Computed values

formula	symmetry	case	functional	remark	result
KHfF5	Immm	-	PBEsol	-	Voigt–Reuss–Hill shear modulus 12.77 GPa; Young's modulus (Voigt–Reuss–Hill average) 33.67 GPa; Poisson's ratio ν_H in the Hill approximation 0.319; polycrystalline longitudinal sound velocity 3.579 km s⁻¹; shear sound speed (polycrystalline) 1.847 km s⁻¹
Pb3STe2	P-3m1	-	evGW0@r²SCAN	-	theoretical energy band gap 1.0 eV
Ba2SrPbSe4	P2/m	(001)-plane biaxial strain: +2.25%, cell clamped out of plane	LDA	-	E(ε) − E(0) 10.34 meV atom⁻¹; mean in-plane stress (negative in compression) 2.230 GPa
KBrCl2	R-3m	-	HSE06	-	lowest optical phonon frequency at Γ (imaginary shown as negative) 38.29 cm^-1
Cu2InGaO4	C2/m	-	PET-OMAD-S (machine-learned potential)	without LO-TO splitting	ω_max(Γ) 672 cm^-1
CaMgScWO6	Cm	-	HSE12+SOC	-	volume per atom 11 Å³ per atom
La2Fe2Al2C	C2/m	(001) in-plane biaxial strain of +0.8%	r²SCAN	-	lowest optical phonon frequency at Γ (imaginary shown as negative) 101.1 cm^-1
diamond cubic elemental tin	-	uniaxial strain ε = -3% along [110]	r²SCAN	-	density of states within about 0.2 eV of the Fermi energy 0.038 states/eV per atom; E(ε) − E(0) 6.730 meV atom⁻¹; uniaxial stress (+ tensile, − compressive) -1.963 GPa
Ti4NiAg	P4/mmm	-	r²SCAN+rVV10	-	density of states within about 0.4 eV of the Fermi energy 0.697 states/eV per atom
Mg2TiGa	P4/mmm	-	PBEsol	-	direction-averaged ρλ 15.71 10⁻¹⁶ Ω m²; (ρλ)_ab 14.67 10⁻¹⁶ Ω m²; out-of-plane (c-axis) ρλ product 18.28 10⁻¹⁶ Ω m²; Poisson's ratio ν_H in the Hill approximation 0.226; polycrystalline longitudinal sound velocity 5.975 km s⁻¹; shear sound speed (polycrystalline) 3.555 km s⁻¹
MgPb2SnTe3S	Pm	-	r²SCAN	doubtful: the cell and its end members may not have kept one structure	ΔH_mix relative to MgPb2SnTe4 (P2/m) and MgPb2SnS4 (P2/m) 9.888 meV atom⁻¹
VCuAu2	I-4m2	-	AM05	not the ground state	theoretical energy band gap 0.0 eV
Sc3Cu2Al	P4/mmm	cell parameters taken from Ti3Cu2Al	PBEsol	-	theoretical energy band gap 0.0 eV
tricopper silicide	Pm-3m	-	r²SCAN	without LO-TO splitting	ω_max(Γ) 282 cm^-1
La6P2Se3S	C2	-	PBEsol	-	lowest optical phonon frequency at Γ (imaginary shown as negative) 80.40 cm^-1
Mg4BiAsN6	Cm	cell parameters taken from Mg4BiSbN6	TASK	-	theoretical lowest direct bandgap 1.981 eV
SrCaNH	R3m	-	PBEsol	-	Voigt–Reuss–Hill shear modulus 34.39 GPa; Young's modulus (Voigt–Reuss–Hill average) 83.66 GPa; C11 119.8 GPa; C12 31.16 GPa; C13 20.95 GPa
V3Pd2	I4/mmm	cell parameters taken from V3Au2	HSE06	-	theoretical energy band gap 0.0 eV
CrB-type calcium monosilicide	-	uniaxial strain ∥ [100]: -3%, transverse dimensions constant	r²SCAN	-	mean nearest-neighbour distance 2.738 Å; shortest Si nearest-neighbour distance 2.435 Å; maximum distance from Si to its first-shell neighbors 2.435 Å
ilmenite-type calcium metastannate	-	uniaxial strain ε = -3% along [11-20]	r²SCAN+D3(BJ)-ATM	-	theoretical lowest direct bandgap 4.144 eV
orthorhombic silicon(IV) sulfide	Ibam	-	r²SCAN+D3(BJ)	-	theoretical energy band gap 3.1 eV
Zn4In3HgAl4	I4mm	-	PBEsol	-	formation enthalpy 0.0 eV atom⁻¹
Sc2GeSb2Te7	P-3m1	-	r²SCAN+rVV10	-	unit cell dimension a 4.200 Å; c-axis lattice parameter 24.17 Å; calculated density 5.841 g cm⁻³; mean nearest-neighbour distance 2.947 Å; shortest Te nearest-neighbour distance 2.844 Å; maximum distance from Te to its first-shell neighbors 3.152 Å
In2Al3P5	I-4m2	under 3 GPa	HSE06	-	theoretical energy band gap 2.0 eV